| compound | space group | method | result | measured |
|---|---|---|---|---|
| HoIrSi₃ | #107 | r2SCAN | DOS(E_F) (with SOC) 0.23 per eV per atom | - |
| Nb₄VMo | #164 | r2SCAN | minimum Nb–V interatomic distance 2.77 angstrom; minimum Nb–Mo interatomic distance 2.78 angstrom | - |
| RbCoScS₃ | #11 | r2SCAN | Co quadrupolar coupling magnitude 41.4 MHz; highest zero-field quadrupole resonance frequency of the Co nuclei 8.77 MHz; V_zz(Sc) 1.63 ×10²¹ V/m²; η of the EFG at Sc 0.44; Sc quadrupolar coupling magnitude 8.67 MHz; highest zero-field quadrupole resonance frequency of the Sc nuclei 1.82 MHz | - |
| C₇H₆Cl₂N₂S | #2 | r²SCAN+rVV10 | number of electrons in occupied 3p states per S atom 4.5; DOS-weighted average of E − E_VBM over occupied S 3p states -1.14 eV; number of electrons in occupied 3p states per Cl atom 5.0; DOS-weighted average of E − E_VBM over occupied Cl 3p states -3.61 eV | - |
| double perovskite Sr₂YMoO₆ | - | r²SCAN+U | Mo atomic magnetic moment μ(Mo) 0.54 Bohr magnetons | - |
| Sr2Pt6Ge3 | P-62m | r2SCAN | V_zz(Sr) 3.95 ×10²¹ V/m²; η of the EFG at Sr 0.00; Sr quadrupolar coupling magnitude 29.1 MHz; highest zero-field quadrupole resonance frequency of the Sr nuclei 4.86 MHz; V_zz(Ge) 7.80 ×10²¹ V/m²; η of the EFG at Ge 0.61 | - |
| Ti₂Co₂Pt | #127 | r2SCAN | ρλ along the worst axis 22.7 ×10⁻¹⁶ Ω m² | - |
| LaV₂Fe₉ | #166 | r2SCAN | enthalpy of formation 0.07 eV per atom | - |
| Cs₄CaGe₃Br₁₂ | #229 | r²SCAN+rVV10 | V_zz(Cs) 0.47 ×10²¹ V/m²; η of the EFG at Cs 0.00; Cs quadrupolar coupling magnitude 0.039 MHz; highest zero-field quadrupole resonance frequency of the Cs nuclei 0.008 MHz; V_zz(Ca) 0.00 ×10²¹ V/m²; V_zz(Ge) 1.41 ×10²¹ V/m² | - |
| PtInSb | #216 | r2SCAN | unscreened Drude plasma frequency ħω_p 5.07 eV; lowest plasmon frequency 13.45 eV; solar absorptivity of the opaque material 43 %; VLT (10 nm film) 23 %; average imaginary part of the interband relative permittivity (800–2500 nm) 27 | - |
| chalcopyrite CuInS2 | I-42d | HSE06 | theoretical VBM–CBM gap 1.20 eV | band gap = 1.53 eV (chalcopyrite, 300 K) |
| Zr₂RhAl₃ | #194 | r2SCAN | number of electrons in occupied 4d states per Zr atom 3.0; E_F-referenced center of mass of the occupied Zr 4d partial DOS -1.83 eV; number of electrons in occupied 4d states per Rh atom 8.4; E_F-referenced center of mass of the occupied Rh 4d partial DOS -2.86 eV; number of electrons in occupied 3p states per Al atom 2.3; E_F-referenced center of mass of the occupied Al 3p partial DOS -3.25 eV | - |